Simulation summary

## NaSnTe$_{2}$ in I4/mcm, No. 140
SevenNet-l3i5 (machine-learned potential) results
mean atomic volume: 31.2 Å³ per atom

## CaReSb2 in P4/nmm
WC results
remark: doubtful: it includes the strain energy of another functional's geometry
enthalpy of formation: -0.19 eV/atom

## Ba$_{2}$Mg$_{4}$CoPt in Amm2, No. 38, Amm2 order with 44% unlike pairs
HSE06 results
calculated bandgap energy: 0.00 eV

## Sn$_{2}$Ge$_{3}$STe$_{4}$ in C2/m, No. 12
SevenNet-l3i5 (machine-learned potential) results
Voigt–Reuss–Hill shear modulus: 23.10 GPa
modulus of elasticity (Hill average): 58.58 GPa
Poisson's ratio from the Hill-averaged bulk and shear moduli: 0.268
speed of sound (longitudinal, polycrystalline): 3.501 km s⁻¹
transverse acoustic velocity v$_{T}$ in polycrystalline form: 1.972 km s⁻¹
Debye temperature derived from elastic moduli: 215.4 K

## HgIrLi2 in I4/mmm
SG4 results
remark: doubtful
average Fermi velocity: 6.199 10⁵ m/s

## ScP in P6$_{3}$/mmc, No. 194, started as NiAs type
r2SCAN results
calculated bandgap energy: 0.00 eV
measured: ScP (Fm-3m): band gap = 1.1 eV (p to d gap)

## C$_{13}$H$_{17}$F$_{2}$N$_{5}$O$_{2}$Pt in P-1, No. 2
r2SCAN+D3(BJ) results
bulk modulus B$_{0}$: 13 GPa

## Pb$_{2}$TiO$_{4}$ in I4/mmm, No. 139, on the lattice of Ca2TiO4
HSE03 results
calculated min. direct gap: 1.963 eV